Ba1 Co2 N2, (101)-cut slab, film thickness ~8 Å, plane indexed on the ordered lattice, Fe replacing the outermost Co atoms; BEEF-vdW (remark: doubtful); E_vac − E_F 3.5 eV
S1 Sc3 Se2(001) slab (space group Immm), 22.8 Å thick layer; DFT (r2SCAN); E_vac − E_F 3.1 eV
TiAuZn2 (space group F-43m), (110) surface, 11.0 Å film; rev-vdW-DF2; E_vac − E_F 4.7 eV
Au1 In1 Sb1(110) slab (space group F-43m), 4.7 Å thick layer; DFT (PBEsol); E_vac − E_F 4.5 eV
Ga2 Ir1 La1 Ru1(100) slab (space group I-4m2), 6.5 Å thick layer; DFT (r2SCAN); E_vac − E_F 4.1 eV
Ga2 S2 Te1, Bi substituting for Te in a sheet, 1 in every 12 substituted; DFT (r2SCAN); E_vac − E_F 5.4 eV
Ag1 Cu1 O2(001) slab (space group P21/c), 9.6 Å thick layer; DFT (LDA); E_vac − E_F 5.8 eV
C3 N2 Ti6(110) slab (space group C2/m), 8.7 Å thick layer; hybrid DFT (HSE06); E_vac − E_F 2.8 eV
Sr2CaAg6 (space group P6/mmm), (10-10) surface, 14.1 Å film; DFT (PBEsol); E_vac − E_F 3.3 eV
V1 W1(101) slab (space group P4/nmm), 8.2 Å thick layer; r2SCAN+SOC; E_vac − E_F 4.3 eV
ordered In0.8Ga0.2Te(100) slab (space group Immm), 8.6 Å thick layer; HISS; E_vac − E_F 4.6 eV
Al7 La6(10-11) slab (space group R-3m), 14.9 Å thick layer; DFT (r2SCAN); E_vac − E_F 2.8 eV
Mo1 Pt1(101) slab (space group P4/mmm), 11.3 Å thick layer; DFT (LDA); E_vac − E_F 5.4 eV
CaZrP (space group P4/nmm), (100) surface, 6.2 Å film; DFT (PBEsol); E_vac − E_F 3.5 eV
ScSbSe, (110) film, about 11 Å thick (on the ordered crystal's own axes); hybrid DFT (HSE06); E_vac − E_F 3.6 eV
Ge3 Si3 V1 W2(110) slab (space group I4mm), 6.8 Å thick layer; GAM; E_vac − E_F 4.1 eV